DFT results

crystal & symmetry & case & theory & result \\
\hline
PdNiGeSi & Pm, monoclinic & - & MACE-MPA-0 (machine-learned potential) & volume 14.3 Å3/atom \\
ScAlO3 & Cm, monoclinic & - & MACE-MPA-0 (machine-learned potential) & heat of formation -3.30 eV/atom \\
HfZrS2TeSe & P3m1, trigonal & superlattice with 4/4 periodicity & optB88-vdW & calculated bandgap 0.00 eV \\
Hf3Ta3Ti2 & Pmma, orthorhombic & superlattice with 2/2 periodicity & DFT (LDA) & density of states within about 0.4 eV of the Fermi energy 1.695 states/eV per atom \\